DFT results

Crystal & Case & Method & Remark & Result \\
\hline
N2H4 adsorbed on bare In0.5Ga0.5As(110) & coverage 0.69 per nm², intact & ωB97M-V//r²SCAN+rVV10 & the same calculation in r2SCAN+rVV10 missed its lab check; the alloy is an ordered stand-in & E_ads (negative for stable adsorption) -1.37 eV \\
bare rutile TiO2(110) & ordered monolayer of the carboxylic acid C7H5F9O2 (R-COOH → RCOO* + H*, R = 1H,1H,2H,2H-perfluorohexyl, H* on a surface anion) & BEEF-vdW on rev-vdW-DF2 geometries & this kind of calculation missed its lab check; sensitive to the slab's thickness; at one density or more, protons moved, so the layer isn't quite the equation's product & energetically most favorable coverage on a per-molecule basis (out of 2.09, 2.61 and 3.49) 2.09 molecules/nm² \\
uncoated AlN(10-10) substrate & ordered monolayer of the sulfonic acid C10H5F17O3S (R-SO3H → RSO3* + H*, R = 1H,1H,2H,2H-perfluorodecyl, H* on a surface anion), molecular coverage 3.24 nm⁻², 1 per periodic cell & rev-vdW-DF2 & not checked against measurements & average reaction energy per adsorbate (uncoated surface and gas as reference, negative = favourable) -5.60 eV; reaction energy per unit area relative to the uncoated surface and gas-phase molecules (negative = favorable) -18.1 eV/nm² \\
Si3N4/GaN (polar faces) & interstitial H (charge -1; 4.7 Å into the GaN from the interface at the N face (000-1) of GaN; nearest its centre are H at 0.0 Å, Ga at 1.8 Å and Ga at 1.8 Å) in a stack & PBEsol on HSE06 geometries & atoms' shifts narrowly missed their lab check; one small model of the interface & defect-induced initial-state Ga 2p binding-energy shift averaged over 2 atoms 1.8 Å from the defect center -0.66 eV; defect-induced Ga 2p core-level binding-energy shift without final-state effects, for an individual atom 1.9 Å from the defect centre -0.60 eV; defect-induced ΔEB(N 1s) (initial state, averaged over 2 atoms 2.3 Å from the defect center, lower of 2 distinct values there) -0.54 eV; initial-state N 1s core-level shift (CLS) in binding energy due to the defect for a single atom at 2.3 Å from its centre (higher in value of 2 inequivalent sites there) -0.46 eV; defect-induced initial-state N 1s binding-energy shift averaged over 3 atoms 2.4 Å from the defect center -0.71 eV; defect-induced Ga 2p core-level binding-energy shift without final-state effects, for an individual atom 2.6 Å from the defect centre -0.33 eV \\